Simulation summary

Calculations on an O vacancy in a stack of monoclinic HfO2(001) sandwiched between TaN(001) electrodes (interface 2, m-HfO2 side, 8.9 Å from the electrode's surface plane, site bonded to 3 Hf, 7.5×10¹³ /cm²) with DFT-HSE06 (remark: one site in one model; not checked against measurements) yield a defect formation energy at the electrode Fermi level, referenced to O2 molecules of 6.49 eV, a ΔE(O at this site → O interstitial inside the metal electrode), negative if downhill of 4.43 eV, a reaction energy for O scavenging from this site by an existing N vacancy in the electrode (negative = exothermic) of 4.02 eV and an energy cost of taking O from this site to the nearer interface (negative = energy gain) of 0.82 eV.
With DFT-PBEsol, we obtain for the Al_Hf substitution in the Ti3AlC(001)/amorphous HfO2/Ti3AlC(001) sandwich (d = 2.9 Å from the electrode's outermost plane, interface 1, 1 Al + 5 O coordination, 7.2×10¹³ cm^-2) (remark: one site in one model; includes a wider rearrangement of the stack; not checked against measurements) a defect formation energy with EF at the electrode's Fermi level, referenced to bulk fcc Al and hcp Hf of 1.30 eV.
With DFT-r2SCAN, we obtain for an O vacancy in a stack of amorphous HfO2 between TiN(001) electrodes (4.3 Å from the electrode's outer plane at interface 1, in the amorphous HfO2, at a site bonded to 2 Hf, 8.6×10¹³ per cm²) (remark: one site in one model; only metastable here; not checked against measurements) a defect formation energy at the electrode Fermi level, referenced to O2 molecules of 6.46 eV, a ΔE(O at this site → O interstitial inside the metal electrode), negative if downhill of 8.06 eV, a reaction energy for O scavenging from this site by an existing N vacancy in the electrode (negative = exothermic) of 1.83 eV and an energy cost of taking O from this site to the nearer interface (negative = energy gain) of 2.29 eV.
Calculations on interstitial O in a stack of amorphous Ta2O5 between TiN(001) electrodes with 5.2 more O per nm² (1.8 Å from the electrode's outer plane at interface 2, 8.6×10¹³ per cm²) with DFT-HSE06 (remark: one site in one model; includes another atom's leaving its site; not checked against measurements) yield a defect formation energy at the electrode Fermi level, referenced to O2 molecules of -2.74 eV.
With DFT-r2SCAN, we obtain for the Si-for-Zr substitution in a metal-insulator-metal structure (TiN(111) electrodes, orthorhombic Hf0.5Zr0.5O2, 5.6 excess O per nm²) (in Hf0.5Zr0.5O2 (orthorhombic), d = 3.2 Å from the electrode surface plane at interface 2, site coordinated to 6 O, 6.3×10¹³ defects per cm²) (remark: one site in one model; not checked against measurements) a ΔEf at EF = EF(electrode), w.r.t. Si and hcp-Zr of 2.52 eV.
Calculations on Mo on Hf's site in a stack of monoclinic HfO2(010) between Mo(110) electrodes with 5.6 more O per nm² (interface 2, m-HfO2 side, 10.5 Å from the electrode's surface plane, site bonded to 7 O, 9.4×10¹³ /cm²) with DFT-r2SCAN (remark: one site in one model; not checked against measurements) yield a formation energy at the electrode's Fermi level (against bcc Mo and hcp Hf) of 5.81 eV.
Calculations on interstitial H in a stack of amorphous HfO2 between W(110) electrodes with 6.2 more O per nm² (N = 8.8×10¹³ cm⁻², inside the electrode at 3.8 Å from interface 1) with DFT-PBEsol (remark: one site in one model; not checked against measurements) yield a defect formation energy at the electrode Fermi level, referenced to H2 molecules of 0.53 eV.
With DFT-r2SCAN, we obtain for interstitial O in a stack of orthorhombic Hf0.5Zr0.5O2 between W(001) electrodes with 6.0 more O per nm² (in the outermost electrode plane at interface 2, 7.5×10¹³ cm⁻²) (remark: one site in one model; includes a wider rearrangement of the stack; not checked against measurements) a defect formation energy at the electrode Fermi level, referenced to O2 molecules of -3.24 eV.
With LAK, we obtain for Si on Al's site in a stack of amorphous Al2O3 between TaN(001) electrodes with 4.8 more O per nm² (2.9 Å from the electrode surface plane at interface 1, coordinated by 4 O, 8.0×10¹³ cm⁻²) (remark: one site in one model; includes a wider rearrangement of the stack; not checked against measurements) a formation energy at the electrode's Fermi level (against Si and fcc Al) of 1.65 eV.
With LAK, we obtain for single missing O atom in a stack of amorphous SiO2 between two TaN(001) electrodes with 4.0 further O atoms per nm² (in a-SiO2, 3.9 Å from the outermost atomic plane of the electrode at interface 1, coordinated by 2 Si, 8.0×10¹³ cm⁻²) (remark: one site in one model; not checked against measurements) a defect formation energy at the electrode Fermi level, referenced to O2 molecules of 5.34 eV and an energy cost of taking O from this site to the nearer interface (negative = energy gain) of 1.46 eV.
With LAK, we obtain for Ti substituting for Al in amorphous Al2O3 sandwiched between Mo(110) electrodes (2.6 Å from the electrode surface plane at interface 1, coordinated by 4 O, 8.9×10¹³ cm⁻²) (remark: one site in one model; not checked against measurements) a formation energy at the electrode's Fermi level (against hcp Ti and fcc Al) of 0.49 eV.
With DFT-PBEsol, we obtain for Mg on Zr's site in a stack of monoclinic ZrO2(010) between TiN(001) electrodes with 5.5 more O per nm² (3.2 Å from the electrode's outer plane at interface 1, in the monoclinic ZrO2, at a site bonded to 7 O, 9.2×10¹³ per cm²) (remark: one site in one model; not checked against measurements) a formation energy at the electrode's Fermi level (against hcp Mg and hcp Zr) of 2.50 eV.
With DFT-HSE06, we obtain for N in place of O in the a-Al2O3 stack between TiN(001) electrodes, with an added 5.2 O/nm² (in a-Al2O3, 9.0 Å from the outermost atomic plane of the electrode at interface 1, coordinated by 3 Al, 8.6×10¹³ cm⁻²) (remark: one site in one model; not checked against measurements) an E_f at the electrode's EF (N2 and O2 molecule references) of 5.04 eV.
Calculations on Si substituting for Hf in a Pt(111)/monoclinic HfO2(010)/Pt(111) stack (interface 1, m-HfO2 side, 3.2 Å from the electrode's surface plane, site bonded to 7 O, 9.4×10¹³ /cm²) with DFT-PBEsol (remark: one site in one model; the defect moves or rebonds away from this site; not checked against measurements) yield a ΔEf at EF = EF(electrode), w.r.t. Si and hcp-Hf of 2.71 eV.
Calculations on vacant O site in a stack of non-crystalline Al2O3 between Pt(111) contacts (in a-Al2O3, 7.5 Å from the outermost atomic plane of the electrode at interface 1, coordinated by 3 Al, 9.9×10¹³ cm⁻²) with LAK (remark: one site in one model; includes another atom's leaving its site; includes a wider rearrangement of the stack; a lone defect's would differ; run without spin; not checked against measurements) yield a defect formation energy at the electrode Fermi level, referenced to O2 molecules of 3.63 eV, a ΔE(O at this site → O interstitial inside the metal electrode), negative if downhill of 4.52 eV and an energy cost of taking O from this site to the nearer interface (negative = energy gain) of 2.71 eV.
With DFT-r2SCAN, we obtain for interstitial O in a stack of amorphous Al2O3 between W(110) electrodes with 6.2 more O per nm² (8.6 Å from the electrode's outer plane at interface 1, in the amorphous Al2O3, 8.8×10¹³ per cm²) (remark: one site in one model; includes a wider rearrangement of the stack; a lone defect's would differ; only one void was searched; not checked against measurements) a defect formation energy at the electrode Fermi level, referenced to O2 molecules of -3.83 eV.